{"formula": "amorphous multicomponent oxide with In, Ga and Zn cations in a mole ratio of 2:1:2", "case": "In atom (bonded to 6 O; to 5 O without the defect; 3.85 Å from the defect) at an O vacancy with one H 2.9 Å away (charge -1; as H on metal; the missing O was bonded to 2 Ga and 1 Zn; the metals nearest to the vacant site are In at 2.1 Å, In at 2.1 Å, Zn at 2.2 Å, Zn at 3.3 Å and Ga at 3.4 Å)", "xc": "r²SCAN", "remark": "not checked against measurements; a learned potential made the glass; it may ionize in a larger cell; metals trap two of the electrons, and in HSE06 such forms are almost never as stable as charge +1; includes a lasting rearrangement of the glass; without the cell's charged background, about 0.2 eV higher per unit of positive charge; with the core hole its sign may differ", "In 1s BE shift (initial state only) vs. mean In BE of the defect-free film [eV]": 0.01, "initial-state ΔBE(In 1s) vs. the same atom without the defect [eV]": -0.23}
{"formula": "amorphous multicomponent oxide with In, Ga and Zn cations in a mole ratio of 2:1:1", "case": "In atom (bonded to 6 O; 3.48 Å from the defect) at an O vacancy (charge +2; the missing O was bonded to 2 In and 1 Ga; nearest metals In at 2.0 Å, In at 2.3 Å, Ga at 2.5 Å, In at 3.1 Å and In at 3.4 Å)", "xc": "r²SCAN", "remark": "not checked against measurements; a learned potential made the glass; includes a lasting rearrangement of the glass; without the cell's charged background, about 0.2 eV higher per unit of positive charge; with the core hole its sign may differ", "In 1s BE shift (initial state only) vs. mean In BE of the defect-free film [eV]": 0.39, "initial-state ΔBE(In 1s) vs. the same atom without the defect [eV]": 0.15}
{"formula": "amorphous multicomponent oxide with In, Ga and Zn cations in a mole ratio of 10:1:1", "case": "In atom (bonded to 6 O; 2.40 Å from the defect) at interstitial H (charge -1; as a hydroxyl; nearest metals In at 2.4 Å, In at 2.7 Å, In at 2.8 Å, Ga at 2.9 Å and In at 3.4 Å)", "xc": "r²SCAN", "remark": "not checked against measurements; a learned potential made the glass; the structure isn't a minimum in HSE06; it may ionize in a larger cell; metals trap two of the electrons, and in HSE06 such forms are almost never as stable as charge +1; includes a lasting rearrangement of the glass; without the cell's charged background, about 0.2 eV higher per unit of positive charge; with the core hole its sign may differ", "In 1s BE shift (initial state only) vs. mean In BE of the defect-free film [eV]": 0.34, "initial-state ΔBE(In 1s) vs. the same atom without the defect [eV]": 0.33}
{"formula": "a-InZnO (In:Zn = 5:1)", "case": "In atom (bonded to 5 O; 3.66 Å from the defect) at interstitial H (charge +1; as a hydroxyl; nearest metals Zn at 2.3 Å, In at 2.4 Å, In at 2.4 Å, In at 2.6 Å and In at 3.7 Å)", "xc": "r²SCAN", "remark": "not checked against measurements; a learned potential made the glass; without the cell's charged background, about 0.2 eV higher per unit of positive charge; with the core hole its sign may differ", "In 1s BE shift (initial state only) vs. mean In BE of the defect-free film [eV]": -0.09, "initial-state ΔBE(In 1s) vs. the same atom without the defect [eV]": 0.06}
{"formula": "amorphous In-Zn oxide (In:Zn = 2:1)", "case": "In atom (bonded to 6 O; 2.85 Å from the defect) at interstitial H (charge +1; as a hydroxyl; nearest metals Zn at 2.4 Å, In at 2.5 Å, Zn at 2.5 Å, In at 2.9 Å and Zn at 3.1 Å)", "xc": "r²SCAN", "remark": "not checked against measurements; a learned potential made the glass; without the cell's charged background, about 0.2 eV higher per unit of positive charge; with the core hole its sign may differ", "In 1s BE shift (initial state only) vs. mean In BE of the defect-free film [eV]": -0.43, "initial-state ΔBE(In 1s) vs. the same atom without the defect [eV]": 0.33}
{"formula": "a-InGaO (In:Ga = 2:1)", "case": "In atom (bonded to 6 O; 2.77 Å from the defect) at an O vacancy (charge +2; the missing O was bonded to 2 In and 1 Ga; nearest metals Ga at 2.6 Å, In at 2.6 Å, In at 2.8 Å, In at 3.2 Å and In at 3.4 Å)", "xc": "r²SCAN", "remark": "not checked against measurements; a learned potential made the glass; includes a lasting rearrangement of the glass; without the cell's charged background, about 0.2 eV higher per unit of positive charge; with the core hole its sign may differ", "In 1s BE shift (initial state only) vs. mean In BE of the defect-free film [eV]": 0.50, "initial-state ΔBE(In 1s) vs. the same atom without the defect [eV]": 0.39}
{"formula": "amorphous multicomponent oxide with In, Ga and Zn cations in a mole ratio of 2:3:1", "case": "In atom (with a share of the trapped electrons; neighbours O at 2.12, 2.14, 2.16 and 2.42 Å; nearest metal Ga at 2.80 Å; 2.63 Å from the defect) at interstitial H (charge -1; as a hydroxyl; nearest metals Zn at 2.4 Å, Zn at 2.5 Å, In at 2.6 Å, Ga at 2.9 Å and Ga at 3.3 Å)", "xc": "r²SCAN", "remark": "not checked against measurements; a learned potential made the glass; metals trap two of the electrons, and in HSE06 such forms are almost never as stable as charge +1; includes a lasting rearrangement of the glass; without the cell's charged background, about 0.2 eV higher per unit of positive charge; with the core hole its sign may differ", "In 1s BE shift (initial state only) vs. mean In BE of the defect-free film [eV]": 0.17, "initial-state ΔBE(In 1s) vs. the same atom without the defect [eV]": 0.01}
{"formula": "a-InGaO (In:Ga = 3:1)", "case": "In atom (bonded to 6 O; 3.86 Å from the defect) at interstitial H (charge -1; as H on metal; nearest metals In at 1.8 Å, In at 2.0 Å, Ga at 2.9 Å, In at 3.1 Å and In at 3.3 Å)", "xc": "r²SCAN", "remark": "not checked against measurements; a learned potential made the glass; usually not the lowest form at this charge; without the cell's charged background, about 0.2 eV higher per unit of positive charge; with the core hole its sign may differ", "In 1s BE shift (initial state only) vs. mean In BE of the defect-free film [eV]": -0.26, "initial-state ΔBE(In 1s) vs. the same atom without the defect [eV]": 0.03}
{"formula": "amorphous multicomponent oxide with In, Ga and Zn cations in a mole ratio of 4:1:1", "case": "In atom (with a share of the trapped electrons; neighbours O at 2.09, 2.10, 2.21 and 2.29 Å; nearest metal In at 2.97 Å; 1.62 Å from the defect) at an O vacancy (charge 0; the missing O was bonded to 4 In; nearest metals In at 1.6 Å, In at 1.9 Å, In at 2.0 Å, In at 2.7 Å and In at 3.6 Å)", "xc": "r²SCAN", "remark": "not checked against measurements; a learned potential made the glass; with the core hole its sign may differ", "In 1s BE shift (initial state only) vs. mean In BE of the defect-free film [eV]": 0.36, "initial-state ΔBE(In 1s) vs. the same atom without the defect [eV]": 0.52}